Computed values

Task: estimate the DFT-LDA result for ordered AlP₀.₅As₀.₂₅Sb₀.₂₅ [Pmm2, no. 25] (8 GPa).
Answer: volume 20.6 Å³ per atom

Q: What does HSE06 hybrid DFT give for an isolated sheet of SnPtS₂Se₂?
A: The calculated band gap is 1.56 eV.

Task: estimate the DFT-LDA result for Zr₂TiVSi₄ [Pmm2, no. 25].
Answer: formation energy -0.59 eV per atom

Task: estimate the DFT (PBE) result for PbSi₂C₂Sn [Imm2, no. 44].
Answer: volume 17.9 Å³ per atom

Q: What does DFT (PBE) give for ordered Ge₀.₈₇₅Si₀.₁₂₅ [Cmm2, no. 35] (biaxially strained by +1% in the (001) plane)?
A: The volume is 24.4 Å³ per atom.

Q: What does DFT (PBEsol) give for NaLaTi₂Se₆ [P4/mmm, no. 123]?
A: The density of states within about 0.2 eV of the Fermi level is 0.354 states/eV per atom.

Q: What does r²SCAN+rVV10 give for PtSSe [P-1, no. 2] (P-1 ordering, 62% unlike pairs) (remark: doubtful: it includes the strain energy of another functional's geometry)?
A: The energy relative to the C2/m order is -0.916 meV/atom.

Task: estimate the WC result for NbWO₅ [Pmmm, no. 47].
Answer: volume 13.5 Å³ per atom

Q: What does DFT-LDA give for PbTiCSn [Pmm2, no. 25] (1 GPa) (remark: doubtful)?
A: The mean Fermi velocity is 4.007 10⁵ m/s.

Q: What does DFT (PBE) give for Ba2TiMnSb4 [I-4m2] (+1.5% shear strain between [110] and [001]) (remark: doubtful)?
A: The mean distance to the nearest neighbour is 3.048 Å, the shortest distance from Sb to its first shell of neighbours is 2.756 Å and the longest distance from Sb to its first shell of neighbours is 3.152 Å.

Q: What does DFT (PBEsol) give for ordered BaCuP₀.₅Sb₀.₅ [P-6m2, no. 187] (biaxially strained by +3% in the (0001) plane) (remark: doubtful)?
A: The density of states within about 0.2 eV of the Fermi level is 0.144 states/eV per atom.

Q: What does DFT (PBEsol) give for BePbAs2 [R3m] (on the lattice of BeSnAs2)?
A: The density of states at the Fermi level is 0.111 states/eV per atom.

Task: estimate the SCAN result for AlGaNAs [P-6m2, no. 187].
Answer: calculated smallest direct gap 0.448 eV

Q: What does PET-OMat-S (machine-learned potential) give for an isolated sheet of InS (in-plane strain: -1.5%, biaxial) (remark: without LO-TO splitting)?
A: The highest zone-center phonon is 284 cm⁻¹.

Task: estimate the DFT (PBE) result for IrCoAl₂ [P4/mmm, no. 123].
Answer: density of states within about 0.2 eV of the Fermi level 0.288 states/eV per atom, mean Fermi velocity 4.366 10⁵ m/s, spin polarisation near the Fermi level 25.17 % and largest spin moment on one atom 0.330 μB

Q: What does r2SCAN meta-GGA give for V₄CrN₅ [I4/m, no. 87] (fixed Ti₄CrN₅ cell)?
A: The magnetic moment is 0.83 μB per atom.

Task: estimate the DFT (PBEsol) result for ordered MgS₀.₈Te₀.₂ [I4/m, no. 87] (remark: doubtful).
Answer: electron effective mass 0.31 electron masses

Task: estimate the DFT (PBEsol) result for CuInSnO₄ [Pmc2₁, no. 26].
Answer: formation energy -1.23 eV per atom

Task: estimate the r2SCAN meta-GGA result for Pb2GeSiO8 [Cmm2].
Answer: elastic Debye temperature 490.3 K

Q: What does DFT (PBEsol) give for SnSi11 [Cm]?
A: The shortest distance from Sn to its first shell of neighbours is 2.500 Å and the longest distance from Sn to its first shell of neighbours is 2.548 Å.

Task: estimate the HSE06@PBE result for GeSi3 [P2/m].
Answer: calculated band gap 0.77 eV

Q: What does DFT (PBEsol) give for SnGeSb4Te8 [Cm] (-1.2% biaxial strain in the (001) plane)?
A: The energy relative to the unstrained cell is 2.579 meV/atom and the mean in-plane stress, positive in tension is -1.079 GPa.

Task: estimate the SevenNet-l3i5 (machine-learned potential) result for ordered LiTa₀.₅Nb₀.₅O₃ [R3, no. 146] (biaxially strained by -1% in the (0001) plane).
Answer: energy relative to the unstrained cell 1.408 meV/atom and mean in-plane stress, positive in tension -2.081 GPa

Task: estimate the DFT (PBE) result for WO₃ [P1, no. 1] (biaxially strained by -0.75% in the (001) plane).
Answer: lattice constant a 7.338 Å, lattice constant b 7.649 Å, lattice constant c 8.262 Å, density 5.915 g/cm³, mean distance to the nearest neighbour 1.828 Å and shortest distance from W to its first shell of neighbours 1.717 Å
As measured, unstrained WO3 (P21/c) has a density of 7.16 g/cm³ (specific gravity).